First-principles data

| Compound | Symmetry | Theory | Result |
|---|---|---|---|
| PtAg4Se3 | No. 2 | r2SCAN+rVV10 | D_calc 8.75 g cm⁻³; energy above the convex hull of competing phases 59 meV atom⁻¹; cohesive energy Ec 3.52 eV atom⁻¹; N(EF) 0.10 per eV per atom |
| MoMg3N4 | No. 42 | r²SCAN | D_calc 4.46 g cm⁻³; energy above the convex hull of competing phases 130 meV atom⁻¹; cohesive energy Ec 4.61 eV atom⁻¹ |
| ordered Bi2Te0.5S2.5 | No. 26 | r2SCAN+rVV10 | D_calc 6.67 g cm⁻³; energy above the convex hull of competing phases 25 meV atom⁻¹; cohesive energy Ec 3.21 eV atom⁻¹ |
| Sr3C3I2 | No. 63 | r2SCAN+rVV10 | D_calc 4.49 g cm⁻³; energy above the convex hull of competing phases 48 meV atom⁻¹; cohesive energy Ec 4.81 eV atom⁻¹ |